## Y3SeS2 in No. 71
DFT (r2SCAN) results
CIELAB lightness L*: 87
a*: -4
b* coordinate in CIELAB colour space: 38
chroma (C*_ab): 38

## InF (indium monofluoride) in No. 62
r²SCAN+rVV10 results
CIELAB lightness L*: 62
a*: 1
b* coordinate in CIELAB colour space: -6
chroma (C*_ab): 6

## Ir5Pt in No. 65
DFT (r2SCAN) results
CIELAB lightness L*: 89
a*: 1
b* coordinate in CIELAB colour space: 0.00
chroma (C*_ab): 1

## Ta3SnB2 in No. 194
DFT (r2SCAN) results
CIELAB lightness L*: 76
a*: 0.00
b* coordinate in CIELAB colour space: 3
chroma (C*_ab): 3

## Ba6Rh2Au in No. 12
DFT (r2SCAN) results
CIELAB lightness L*: 69
a*: 3
b* coordinate in CIELAB colour space: 0.00
chroma (C*_ab): 3

## SrZn3Sn3 in R-3m
DFT (r2SCAN) results
CIELAB lightness L*: 84
a*: 0.00
b* coordinate in CIELAB colour space: -2
chroma (C*_ab): 2

## Mn5SiC in No. 63
DFT (r2SCAN) results
CIELAB lightness L*: 77
a*: 0.00
b* coordinate in CIELAB colour space: 2
chroma (C*_ab): 2

## ScAg5Zn6 in No. 71
DFT (r2SCAN) results
CIELAB lightness L*: 88
a*: 1
b* coordinate in CIELAB colour space: 5
chroma (C*_ab): 5